Computed values

| Crystal | System | Theory | Remark | Result |
|---|---|---|---|---|
| polar o-ZrO2 with 6.25% of the cations replaced by Ga and 1.56% of the O sites left vacant as compensation | relaxed lattice parameters and positions (zero stress), one Zr30Ga2O63 SQS, no configurational averaging | HSE06 hybrid DFT | not checked against measurements | bulk modulus (Voigt–Reuss–Hill average) 192 GPa; VRH shear modulus 87 GPa |
| reaction iPr-amd* → CH3CH(CH2)NC(CH3)NCH(CH3)CH3* + H* on Co(0001) | iPr-amd: N,N'-diisopropylacetamidinate | RPBE//rev-vdW-DF2 | not checked against measurements | surface reaction energy ΔE, each adsorbate in its own cell 0.35 eV |
| the reaction CH4* → CH3* + H* on Si-terminated PtSi(011) (axes b < a < c) | - | harmonic transition-state theory on r2SCAN+rVV10//rev-vdW-DF2 | the same calculation in rev-vdW-DF2 missed its lab check on barriers | log₁₀ of the forward rate constant kf (s⁻¹) at 200 °C -0.2; log₁₀ of the forward rate constant kf (s⁻¹) at 300 °C 1.6; log₁₀ of the forward rate constant kf (s⁻¹) at 400 °C 2.9; log10 of the reverse rate coefficient in s⁻¹ per surface site at 300 °C, for unit coverages of the reacting species -8.6; log10 of the reactive uptake coefficient per gas-surface collision at T = 300 °C -9.9 |
| polar o-HfO2 with 6.25% of the cations replaced by Sc and 1.56% of the O sites left vacant as compensation | relaxed lattice parameters and positions (zero stress), one Hf30Sc2O63 SQS, no configurational averaging | DFT-LDA | not checked against measurements | a-axis lattice constant 5.174 angstrom; b lattice parameter 4.977 angstrom; c-axis length 5.009 angstrom |
| *CH4 → *CH3 + *H over Rh(211) | - | rev-vdW-DF2 | this method missed its lab check | activation energy from the adsorbed reactant 0.46 eV; apparent activation barrier, referenced to the gas-phase reactant 0.22 eV |
| the reaction Cu(CH3C(CH2)CH3)* → Cu* + CH3C(CH2)CH3* on Al-terminated θ-CuAl2(001) | - | r2SCAN+rVV10//rev-vdW-DF2 | this method puts whole depositions too far uphill; the surface itself rearranges | surface reaction energy ΔE, each adsorbate in its own cell -0.09 eV |
| amorphous SiO2 with 4.1 OH per nm² | inhibitor layer of 1,2,4-triazole (bound by triazole + OH* → C2H2N3* + H2O), 1.45 nm² cell | HSE06-D3(BJ)//r2SCAN+rVV10 | r2SCAN+rVV10 missed its lab check on layers' densities and losses; one patch of a glass that a learned potential made; the full layer is unfavourable at 200 °C and 100 Pa; the slab has a lower form; this layer may not form | reaction energy per added molecule from 2.8 to 3.4 per nm² 0.70 eV; reaction energy per added molecule from 3.4 to 4.1 per nm² 1.55 eV |
| low-density amorphous InGaZnO4 (5.53 g/cm³) | O atom (neighbours Ga at 1.93 Å (which has 4 O), Zn at 2.01 Å (4 O), Zn at 2.08 Å (4 O), In at 2.18 Å (5 O); 2.56 Å from the defect) at an O vacancy holding two H (charge 0; as two H on metals; the missing O was bonded to 3 In and 1 Ga; nearest metals Ga at 1.9 Å, In at 2.3 Å, In at 2.4 Å, In at 2.8 Å and In at 3.6 Å) | LAK ΔSCF on r2SCAN geometries | not checked against measurements; a learned potential made the glass; includes a lasting rearrangement of the glass | O 1s core-level shift (CLS) from the mean O binding energy in the pristine film -0.37 eV |